Computed values

Within r2SCAN+rVV10, the reaction Si-H + HCl → Si-Cl + H2 of one molecule with one Si-H bond in hydrogenated amorphous silicon (a-Si:H) containing 10% hydrogen (H12Si108 supercell) (at one 1.5 Å bond picked as typical, with the attacked Si bonded to H at 1.50, Si at 2.38, Si at 2.39 and Si at 2.41 Å, and the leaving H to 1 Si, at the transition state) (remark: a learned potential made the glass) is found to have a net charge on the attacked Si by Bader partitioning of 0.20 e, a q_Bader(leaving H) of -0.12 e, a Bader charge on the Cl atom of the molecule of -0.67 e and a Bader charge q(H) of the transferred atom of 0.01 e.
The band of the O-H stretch of OH bonded to Si (the higher in wavenumber of 2 such; one mode per cell) at the reacting site after the step O-HfCl3* + Me2NNH2 → O-HfCl2(NHNMe2)* + HCl (earlier: HfCl4 binds at O-H and loses Cl as HCl) on (101) surface of α-cristobalite SiO2 with 4.9 Q³ silanols/nm² (cell area 1.6 nm²) was studied in r2SCAN+rVV10 (remark: not checked against measurements; the product may have lower forms), where its IR intensity per cell with the field normal to the surface equals 41 km/mol.
A neutral Al atom on In's site in clean InAs(001)-β2(2×4) (2.96 nm² cell) was studied in r2SCAN+rVV10 (remark: this method missed its lab check), where its E_seg (layer 6 → layer 2, fourfold site), negative if favorable equals 0.24 eV, its E_seg, 6th → 2nd atomic layer (3-fold site), negative if favorable equals 0.41 eV and its energy of the atom in the fourth layer relative to the sixth layer equals -0.01 eV.
An ordered monolayer of the sulfonic acid C12H26O3S (R-SO3H → RSO3* + H*, R = dodecyl, H* on a surface anion) on pristine GaN(10-10) (surface density 2.43 molecules per nm², 2 in each cell) was studied in r2SCAN+rVV10 on rev-vdW-DF2 geometries (remark: this kind of calculation missed its lab check; such changes were mostly too negative), where its coating-induced work function change Δφ from the vacuum level shift under flat-band conditions equals -0.42 eV.
Within DD-PBE0 on HSE06 geometries, Ir on Zr's site in monoclinic ZrO2 (P21/c) (charge +3, spin 2, about C1 symmetry, nucleus: Zr with 7 O at 2.04 to 2.26 Å, 3.23 Å from the atom with the most spin) (remark: hardly checked against measurements for such a metal; the isotropic part lacks core polarization) is found to have a ⁹¹Zr anisotropic hyperfine coupling constant b (A∥ = a + 2b) of -0.87 MHz.
S(N)–V(Al) in wurtzite aluminum nitride (charge +1, spin 3/2, about Cs symmetry, nucleus: S with 3 Al at 2.26 to 2.30 Å, part of the defect, 2.93 Å from the atom with the most spin) was studied in r2SCAN on HSE06 geometries (remark: the ground state is unsure), where its C_Q(³³S) equals -4.38 MHz and its net spin within the atom's Voronoi cell equals 0.168 electrons.
One H2O molecule in amorphous LaAlO3 (at one cell's lowest site, centred 2.4 Å from the nearest atom of the undisturbed glass, closest contact H to O 1.48 Å) was studied in r2SCAN on r2SCAN+rVV10 geometries (remark: not checked against measurements; a learned potential made the glass; for the intact gas, which may also react with the glass), where its incorporation energy E_inc (free-gas reference, negative means bound) equals -0.46 eV.
Within LAK with a full core hole on r2SCAN geometries, an O atom (neighbours Ga at 1.75 Å (which has 3 O), Ga at 1.90 Å (4 O), Zn at 1.96 Å (4 O); 2.95 Å from the defect) at an O vacancy (charge +2; the missing O was bonded to 2 In and 1 Ga; nearest metals In at 2.4 Å, Ga at 2.5 Å, In at 2.6 Å, Ga at 3.2 Å and In at 3.4 Å) in InGaZnO4 (amorphous, low density, 5.24 g/cm³) (1 eV broadening, energies calibrated against the measured ZnO peak) (remark: not checked against measurements; a learned potential made the glass) is found to have an O K-edge XAS peak cross-section (1st of 3 peaks) of 0.49 Mb, a cross section at the 2nd of 3 maxima in the O K-edge NEXAFS of 0.71 Mb and a maximum cross-section of the 3rd of 3 peaks in the O K-edge absorption spectrum of 1.02 Mb.
Within DFT (PBEsol), the tetragonal (P42/nmc) phase of ZrO2 with cation-site Y on 3.12% of cation sites and anion-site H on 1.56% of anion sites (unstressed, disorder represented by a single Zr31YO63H quasirandom cell) (remark: the same calculation in r2SCAN+rVV10 missed its lab check) is found to have a mean static dielectric constant at fixed strain of 50.4, a smallest principal value of ε_r^S (static) of 19.9, a median principal value of the static relative permittivity tensor, constant strain of 65.4 and a largest principal static relative permittivity ε^S of 65.8.
Within r2SCAN meta-GGA, cubic ruthenium (#225) (under uniaxial strain perpendicular to (110), in-plane lattice parameters fixed) (remark: run without spin, though a magnetic state lies lower at the highest stress; past the first instability in r2SCAN) is found to have a minimum eigenvalue of the acoustic tensor at 6% tensile strain of 96.3 GPa, a minimum eigenvalue of the acoustic tensor at 12% tensile strain of 73.9 GPa and a minimum eigenvalue of the acoustic tensor at 18% tensile strain of 23.0 GPa.
Si2H6 at Si-terminated MoSi2(112) (tetragonal polymorph) precovered by 2.4 (CH3)3CN per nm² (surface cell area 1.65 nm²) was studied in rev-vdW-DF2, where its q_Bader(ads) equals 0.00 e, its work function shift upon adsorption equals 0.07 eV and its wavenumber of the stiffest harmonic adsorbate mode equals 2163 cm^-1.
Vacancy-assisted Re migration in cubic OsAl (#221) (initial configuration Re on Os site plus V(Os), ground-state pair has Re shifted to the Al site) was studied in PBEsol on r2SCAN geometries (remark: not checked against measurements; an upper bound; activation energies built on it missed their lab check), where its E_m (3D) equals 2.89 eV and its peak energy of the highest impurity–vacancy exchange step, measured from the most strongly bound impurity–vacancy pair equals 2.16 eV.
Within HSE06 hybrid DFT, interstitial O near the interface of amorphous Al2O3 on β-Ga2O3(-201) (0.7 Å into the β-Ga2O3 from interface 1, bonded to 1 Al + 1 Ga + 1 O at charge +1, bonded to 3 Al at charge -2) (remark: one site in one model; the defect moves or rebonds away from this site; its depth differs with its charge; this method missed its lab check) is found to have a Fermi-level position of the 0/-2 charge-state crossover above the β-Ga2O3 VBM of 3.08 eV, a transition level below conduction band of β-Ga2O3 (0/-2) of 1.11 eV, a thermodynamic transition level ε(0/-2) relative to the valence band maximum of amorphous Al2O3 of 2.40 eV and a CTL (0/-2) depth below the a-Al2O3 CBM of 3.04 eV.
a short-circuited TiB2(0001)/Zn0.67Mg0.33O(0001)/TiB2(0001) capacitor with a wurtzite film and Ti-terminated electrodes (8 cation planes thick, ordered alloy with zigzag chains of the rarer cation, AlB2-type TiB2 strained to fit the film, single domain) was studied in RPBE on r2SCAN+rVV10 geometries (remark: the same calculation in HSE06 missed its lab check; the electrode is strained by up to 7.3%; an interface reacted; carriers spilled into the film in r2SCAN+rVV10, so barriers and fields reflect a pinned band edge, not the interface), where its conduction-band offset from the electrode Fermi level (P away from the interface) equals -1.18 eV, its n-type Schottky barrier with polarisation pointing towards the interface equals 0.33 eV, its Schottky barrier for holes Φ_Bp (P away from the contact) equals 2.98 eV and its hole Schottky barrier height with polarization pointing toward the interface equals 1.47 eV.
Within HSE06 hybrid DFT, an Al(Si) center in zircon-type ZrSiO4 (charge +1, spin 1, about C2 symmetry, nucleus: Zr with 8 O at 2.06 to 2.30 Å, 2.22 Å from the atom with the most spin, mean of 2 alike) (remark: a lower, rearranged state exists; the isotropic part is numerically unsure by about 3 MHz; the isotropic part lacks core polarization) is found to have an isotropic component of the ⁹¹Zr hyperfine tensor of 4.18 MHz.
polar Pca2₁ ZrO2 with cation-site fractions of 3.12% Ge and 3.12% Ce (cell relaxed to zero stress, single Zr30GeCeO64 SQS, all units switched together through Pbcm, oxygen penetrating the cation planes) was studied in DFT-LDA (remark: not checked against measurements), where its ferroelectric switching energy barrier equals 131.3 meV per formula unit, its ΔE(reversed − initial), same dopant site occupancy equals 2.2 meV per formula unit and its P_sp (half the switching charge along c) equals 71.4 μC/cm².